When CH3CH2CH3 adsorbed on the Mo (110) facet is calculated with rev-vdW-DF2 (remark: this method missed its lab check on binding energies), the harmonic Gibbs free energy of adsorption at 10 Pa and 200 °C is 0.69 eV, the harmonic Gibbs free energy of adsorption at 10 Pa and 300 °C is 0.91 eV and the harmonic Gibbs free energy of adsorption at 10 Pa and 400 °C is 1.12 eV.